DFT results

With harmonic transition-state theory on optB88-vdW//rev-vdW-DF2, we obtain for the reaction MoCp(CO)2(NO)* → MoCp(CO)(NO)* + CO* on Mo(110) precovered with 1.7 (Cp) per nm² (supercell area of 1.75 nm²) (remark: the same calculation in rev-vdW-DF2 missed its lab check on clean surfaces' barriers; an adsorbed state may be short-lived; it may split as it lands; may be too fast, as any rise to the separated fragments isn't counted) a log10 of the forward rate constant in s⁻¹ (200 °C) of 7.9, a log10 of the forward rate constant in s⁻¹ (300 °C) of 8.8 and a log10 of the forward rate constant in s⁻¹ (400 °C) of 9.5.
With harmonic transition-state theory on r2SCAN+rVV10//rev-vdW-DF2, we obtain for SiCl3CH3_ad → SiCl2CH3_ad + Cl_ad on δ-Ni2Si (100) (Ni-terminated, axes b < a < c) (remark: the same calculation in rev-vdW-DF2 missed its lab check on barriers) a log10 of the forward rate constant in s⁻¹ (200 °C) of 6.1, a log10 of the forward rate constant in s⁻¹ (300 °C) of 7.1, a log10 of the forward rate constant in s⁻¹ (400 °C) of 7.9, a log10 of the backward rate constant in s⁻¹ (300 °C, per site at unit coverages) of -2.8 and a log10 of the reaction probability per collision from the gas (300 °C) of 0.0.
With harmonic transition-state theory on r2SCAN+rVV10//rev-vdW-DF2, we obtain for the elementary step CH3N(CH2)CH3* + O* → CH3N(CH)CH3* + OH* on Ru(0001) (remark: the same calculation in rev-vdW-DF2 missed its lab check on barriers) a log10 of the forward rate constant in s⁻¹ (200 °C, per site at unit coverages) of -2.2, a log10 of the forward rate constant in s⁻¹ (300 °C, per site at unit coverages) of 0.5, a log10 of the forward rate constant in s⁻¹ (400 °C, per site at unit coverages) of 2.4 and a log10 of the backward rate constant in s⁻¹ (300 °C, per site at unit coverages) of 4.6.
With harmonic transition-state theory on r2SCAN+rVV10//rev-vdW-DF2, we obtain for the reaction Ir(EtCp)(chd)* + O* → Ir(EtCp)* + cyclo[CH(O)CHCH2CH2CHCH]* on Ir(111) (chd: 1,3-cyclohexadiene) (remark: the same calculation in rev-vdW-DF2 missed its lab check on barriers; the path may rise further; only an estimate, as no saddle converged) a log10 of the forward rate constant in s⁻¹ (200 °C, per site at unit coverages) of 1.0, a log10 of the forward rate constant in s⁻¹ (300 °C, per site at unit coverages) of 3.2, a log10 of the forward rate constant in s⁻¹ (400 °C, per site at unit coverages) of 4.8 and a log10 of the backward rate constant in s⁻¹ (300 °C, per site at unit coverages) of -20.6.
With harmonic transition-state theory on RPBE//rev-vdW-DF2, we obtain for the reaction Ti(NH3)F3* → TiF3* + NH3* on N/Ti-terminated TiN(100) a log10 of the forward rate constant in s⁻¹ (200 °C) of 6.7, a log10 of the forward rate constant in s⁻¹ (300 °C) of 8.0, a log10 of the forward rate constant in s⁻¹ (400 °C) of 8.8 and a log10 of the backward rate constant in s⁻¹ (300 °C, per site at unit coverages) of 10.4.
With harmonic transition-state theory on r2SCAN+rVV10//rev-vdW-DF2, we obtain for RhCl(CO)2(a) → Rh(CO)2(a) + Cl(a) on the Rh(111) surface with a preadsorbed hydrogen density of 6.0 atoms/nm² (supercell area of 1.01 nm²) (remark: the same calculation in rev-vdW-DF2 missed its lab check on clean surfaces' barriers; the slab's lower magnetic state isn't used; may be too fast, as any rise to the separated fragments isn't counted) a log10 of the forward rate constant in s⁻¹ (200 °C) of 12.5, a log10 of the forward rate constant in s⁻¹ (300 °C) of 12.4, a log10 of the forward rate constant in s⁻¹ (400 °C) of 12.4 and a log10 of the reaction probability per collision from the gas (300 °C, if the layer doesn't block it) of 0.0.
With harmonic transition-state theory on r2SCAN+rVV10//rev-vdW-DF2, we obtain for the reaction H2* → 2 H* on Al-terminated RuAl(100) precovered with 7.4 Al per nm² (supercell area of 1.07 nm²) (remark: the same calculation in rev-vdW-DF2 missed its lab check on clean surfaces' barriers; a stray imaginary mode, so a lower structure may lie near) a log10 of the forward rate constant in s⁻¹ (200 °C) of 2.5, a log10 of the forward rate constant in s⁻¹ (300 °C) of 3.8 and a log10 of the forward rate constant in s⁻¹ (400 °C) of 4.6.
Calculations on the reaction Al(CH3)2Cl2* → Al(CH3)Cl2* + CH3* on Al-terminated γ-TiAl(110) with harmonic transition-state theory on RPBE//rev-vdW-DF2 (remark: no saddle was found on the path) yield a log10 of the forward rate constant in s⁻¹ (200 °C) of 2.4, a log10 of the forward rate constant in s⁻¹ (300 °C) of 4.0, a log10 of the forward rate constant in s⁻¹ (400 °C) of 5.2 and a log10 of the backward rate constant in s⁻¹ (300 °C, per site at unit coverages) of 3.0.
Calculations on the reaction Mo((CH3)3CNH)((CH3)3CN)(NH3)* → Mo((CH3)3CN)(NH3)* + (CH3)3CNH* on Mo/N-terminated β-Mo2N(001) with harmonic transition-state theory on RPBE//rev-vdW-DF2 (remark: the program warned about an electronic state) yield a log10 of the forward rate constant in s⁻¹ (200 °C) of 1.2, a log10 of the forward rate constant in s⁻¹ (300 °C) of 3.3, a log10 of the forward rate constant in s⁻¹ (400 °C) of 4.7 and a log10 of the backward rate constant in s⁻¹ (300 °C, per site at unit coverages) of 11.1.
With harmonic transition-state theory on RPBE//rev-vdW-DF2, we obtain for the reaction MoI4* + SiI3* → MoI3* + SiI4* on Si-terminated tetragonal MoSi2(112) (remark: close to its periodic image, so may depend on the cell's size; only an estimate, as no saddle converged) a log10 of the forward rate constant in s⁻¹ (200 °C, per site at unit coverages) of 2.8, a log10 of the forward rate constant in s⁻¹ (300 °C, per site at unit coverages) of 4.6 and a log10 of the forward rate constant in s⁻¹ (400 °C, per site at unit coverages) of 5.8.
Calculations on CH2CN* → CHCN* + H* on Co(0001) with harmonic transition-state theory on r2SCAN+rVV10//rev-vdW-DF2 (remark: the same calculation in rev-vdW-DF2 missed its lab check on barriers) yield a log10 of the forward rate constant in s⁻¹ (200 °C) of 4.2, a log10 of the forward rate constant in s⁻¹ (300 °C) of 5.8, a log10 of the forward rate constant in s⁻¹ (400 °C) of 6.8 and a log10 of the backward rate constant in s⁻¹ (300 °C, per site at unit coverages) of 5.0.
Calculations on the reaction C2H6* → 2 CH3* on Al-terminated θ-CuAl2(001) with harmonic transition-state theory on r2SCAN+rVV10//rev-vdW-DF2 (remark: the same calculation in rev-vdW-DF2 missed its lab check on barriers) yield a log10 of the forward rate constant in s⁻¹ (200 °C) of -17.9, a log10 of the forward rate constant in s⁻¹ (300 °C) of -12.7, a log10 of the forward rate constant in s⁻¹ (400 °C) of -9.0, a log10 of the backward rate constant in s⁻¹ (300 °C, per site at unit coverages) of -14.4 and a log10 of the reaction probability per collision from the gas (300 °C) of -24.7.
With harmonic transition-state theory on optB88-vdW//rev-vdW-DF2, we obtain for the dissociation of adsorbed CCC into adsorbed C2 and adsorbed atomic carbon on the Si-terminated (111) surface of C54 TiSi2 (remark: the same calculation in rev-vdW-DF2 missed its lab check on barriers; the surface itself rearranges) a log10 of the forward rate constant in s⁻¹ (200 °C) of 1.4, a log10 of the forward rate constant in s⁻¹ (300 °C) of 3.5, a log10 of the forward rate constant in s⁻¹ (400 °C) of 5.0 and a log10 of the backward rate constant in s⁻¹ (300 °C, per site at unit coverages) of 4.3.
With harmonic transition-state theory on rev-vdW-DF2, we obtain for Co(PF3)2* → Co(PF3)* + PF3* on Co/Si-terminated CoSi(100) (remark: this method missed its lab check on barriers; a bond is so stretched that an adsorbate may be little more than its pieces; no saddle, as the path falls straight to the products) a log10 of the forward rate constant in s⁻¹ (200 °C) of 12.1, a log10 of the forward rate constant in s⁻¹ (300 °C) of 12.1 and a log10 of the forward rate constant in s⁻¹ (400 °C) of 12.1.
Calculations on the reaction CH3N(CH3)CH2C(CH2)O* → CH3N(CH2)CH2C(CH2)O* + H* on Cu(111) with harmonic transition-state theory on rev-vdW-DF2 (remark: this method missed its lab check on barriers) yield a log10 of the forward rate constant in s⁻¹ (200 °C) of 2.4, a log10 of the forward rate constant in s⁻¹ (300 °C) of 4.4, a log10 of the forward rate constant in s⁻¹ (400 °C) of 5.9 and a log10 of the backward rate constant in s⁻¹ (300 °C, per site at unit coverages) of 10.1.
With harmonic transition-state theory on optB88-vdW//rev-vdW-DF2, we obtain for Co(CH3N(CH3)CH2CHN(CH3)CH3)Cl2* → CoCl2* + CH3N(CH3)CH2CHN(CH3)CH3* on the Al/Co-terminated CoAl(110) surface (remark: the same calculation in rev-vdW-DF2 missed its lab check on barriers; the barrier may be far too high, as the path may not begin at the reactant's lowest pose) a log10 of the forward rate constant in s⁻¹ (200 °C) of 3.1, a log10 of the forward rate constant in s⁻¹ (300 °C) of 4.7, a log10 of the forward rate constant in s⁻¹ (400 °C) of 5.8 and a log10 of the backward rate constant in s⁻¹ (300 °C, per site at unit coverages) of 3.5.
With harmonic transition-state theory on rev-vdW-DF2, we obtain for CH3CHCH2* → CH3CHCH* + H* on Ni(111) (remark: this method missed its lab check on barriers) a log10 of the forward rate constant in s⁻¹ (200 °C) of 8.5, a log10 of the forward rate constant in s⁻¹ (300 °C) of 9.3, a log10 of the forward rate constant in s⁻¹ (400 °C) of 9.9, a log10 of the backward rate constant in s⁻¹ (300 °C, per site at unit coverages) of 8.1 and a log10 of the reaction probability per collision from the gas (300 °C) of 0.0.
With harmonic transition-state theory on optB88-vdW//rev-vdW-DF2, we obtain for MoOCl_ads → MoCl_ads + O_ads on silicon-terminated Mo3Si(110) (remark: the same calculation in rev-vdW-DF2 missed its lab check on barriers; no saddle was found on the path) a log10 of the forward rate constant in s⁻¹ (200 °C) of 4.3, a log10 of the forward rate constant in s⁻¹ (300 °C) of 5.9, a log10 of the forward rate constant in s⁻¹ (400 °C) of 7.1 and a log10 of the backward rate constant in s⁻¹ (300 °C, per site at unit coverages) of 8.4.